- α-AlF3(01-12) at its sixfold site, reaction Al(CH3)* + 2 F* → Al vacancy + AlF2(CH3)(g) at a top Al atom (originally bonded to 6 F), 1.92 nm² cell: ωB97M-V//r2SCAN+rVV10 (remark: not checked against measurements) energy change on desorption of the etch product 5.15 eV
- wurtzite zinc monoxide, Re on the Zn site, charge +3, spin 1, about C3v symmetry, nucleus: O with 3 Zn at 1.98 to 1.99 Å and 1 Re at 2.10 Å, 2.1 Å from the atom with the most spin: PBEsol on HSE06 geometries ¹⁷O hyperfine coupling (A$_{xx}$ + A$_{yy}$ + A$_{zz}$)/3 1.20 MHz, axial component of the ¹⁷O hyperfine tensor, (A∥ − A$_{iso}$)/2 1.40 MHz, ¹⁷O quadrupole coupling constant -0.81 MHz, spin-up minus spin-down electron count in the atom's Voronoi cell 0.042 electrons
- Si$_3$Ge (P-4m2) doped with indium to 3.8×10²⁰ cm⁻³ (3.12% of the germanium sites), ordered alloy, periodically repeated neutral dopants, lattice constants fixed at the undoped r2SCAN values, no SOC: HSE06 on r2SCAN geometries (remark: this method missed its lab check) hole optical mass from rigid-band filling of the pure host to the same carrier concentration 0.331 m_e, bare plasma energy for the same number of holes in the rigid bands of the undoped host 1.25 eV
- monoclinic hafnium(IV) oxide, Sr-W pair (Sr$_{\mathrm{Hf}}$–W$_{\mathrm{Hf}}$), charge -1, spin 1/2, about C1 symmetry, nucleus: W with 7 O at 1.88 to 2.23 Å, part of the defect and with the most spin: HSE06 hybrid DFT spin-up minus spin-down electron count in the atom's Voronoi cell 0.741 electrons, s contribution to the site's PAW-sphere spin magnetisation 0.040 electrons, spin-up minus spin-down p occupation in the atom's PAW sphere 0.003 electrons, d-orbital spin population in the atom's PAW sphere 0.720 electrons, f-projected spin magnetization within the atom's PAW sphere 0.001 electrons
- the reaction CH2OH* → CHOH* + H* on Al/Cu-terminated θ-CuAl2(101): r2SCAN+rVV10//rev-vdW-DF2 (remark: the same calculation in rev-vdW-DF2 missed its lab check) forward activation barrier from the adsorbed reactant 1.29 eV
- SiH$_2$I on N(CH$_3$)$_2$-covered, Si-terminated Mo$_3$Si(110) (N(CH$_3$)$_2$ coverage 3.7 nm⁻²), supercell area of 1.35 nm²: RPBE//rev-vdW-DF2 (remark: the same calculation in rev-vdW-DF2 missed its lab check on clean surfaces; an adsorbed state may be short-lived; the search may have missed a lower arrangement of the layer) weakening of adsorption relative to the clean surface (positive if weaker) 0.43 eV
- rearranged form of bare β-Si3N4(0001), recoil ejection of Si from the surface, kick along the outward normal to the Si atom, which has 3 Si-N bonds to the surface and lies 0.66 Å below the highest atom, 1.50 nm² cell at 0 K, one trajectory after a recoil of 17.81 eV, the departing fragment being the kicked atoms with any ligands that hung on them, less any that have broken away: r2SCAN molecular dynamics m$_{sph}$ of the departing fragment at t = 4.96 fs 0.00 μ_B, m$_{sph}$ of the departing fragment at t = 10.27 fs 0.22 μ_B, m$_{sph}$ of the departing fragment at t = 14.92 fs 0.00 μ_B, m$_{sph}$ of the departing fragment at t = 20.92 fs 0.03 μ_B, m$_{sph}$ of the departing fragment at t = 27.77 fs 0.10 μ_B, m$_{sph}$ of the departing fragment at t = 34.46 fs 0.22 μ_B
- aqueous cleavage of the Si-O bond of Si((CH2)3NH2)(OH)2-OSiH3 (a cluster model of a low-k film or a silane's monolayer) by acid hydrolysis with H3O⁺, 3 additional explicit water molecules, 1 M etchant, associative mechanism: ωB97M-V/SMD//B3LYP-D4 (remark: this method missed its lab check) reactant complex (RC) electronic energy relative to infinitely separated reactants -110.3 kJ/mol, electronic energy of the first intermediate (adduct) relative to the separated reactants -58.2 kJ/mol, E$_{el}$(TS2, H transfer) − E$_{el}$(separated reactants) -19.9 kJ/mol, electronic energy of the addition intermediate Int2 relative to the separated-reactant asymptote -31.2 kJ/mol, third-transition-state electronic energy ΔE measured from the isolated reactants (Si–O bond scission accompanied by H transfer) -30.1 kJ/mol, product complex (PC) electronic energy relative to infinitely separated reactants -91.4 kJ/mol
- monolayer H-WTe2 on a polar monolayer of CuInP2S6, √3×√3 on 1×1 cells, rotated by 30°, the polar layer strained to fit, the polar layer's dipole towards H-WTe2, which lies on its side with the Cu: optB86b-vdW (remark: not checked against measurements) electrostatic potential jump across the slab, top minus bottom vacuum 0.574 V
- wurtzite AlN with Ca on 8.33% of the cation sites and Ti on 8.33% of the cation sites, (0001) film at -1% biaxial strain, one quasi-random Al40Ca4Ti4N48 cell, lowest unconstrained path found for polarization reversal in 48 formula units: DFT (PBEsol) (remark: not checked against measurements) polarization switching barrier 82.7 meV per formula unit
- amorphous 1:2:1 indium-gallium-zinc oxide, In atom (with a share of the trapped electrons; neighbours O at 2.11, 2.11 and 2.24 Å; nearest metal In at 2.91 Å; 3.6 Å from the defect) at an O vacancy holding one H (charge -1; as H on metal; the missing O was bonded to 1 In and 2 Ga; nearest metals Ga at 1.9 Å, Ga at 1.9 Å, Zn at 3.0 Å, Ga at 3.1 Å and Ga at 3.2 Å): HSE06 ΔSCF on r2SCAN geometries (remark: not checked against measurements; a learned potential made the glass; it may ionize in a larger cell; metals trap two of the electrons, and in HSE06 such forms are almost never as stable as charge +1; includes a lasting rearrangement of the glass; without the cell's charged background, about 0.2 eV higher per unit of positive charge) In 3d core-level binding energy shift relative to the In average in the defect-free film -0.87 eV
- clean Pt(111), ordered monolayer of the sulfonic acid C10H5F17O3S (R-SO3H → RSO3* + ½ H2, R = 1H,1H,2H,2H-perfluorodecyl), 3.75 molecules/nm², 1 per cell: optB88-vdW on rev-vdW-DF2 geometries (remark: not checked against measurements; noisy by about 0.05 eV) work function Φ of the uncoated substrate 6.00 eV